Computed values

crystal  space group  system  theory  remark  emission width at 0 K (hole capture at charge -1) [eV]
monoclinic hafnium oxide  P2_1/c, monoclinic  ruthenium incorporated on the hafnium sublattice, N↑ − N↓ equivalent to 2 μB at q = 0 and 1 μB at q = -1  DD-r2SCAN  the host also self-traps holes; such values missed their lab check  0.52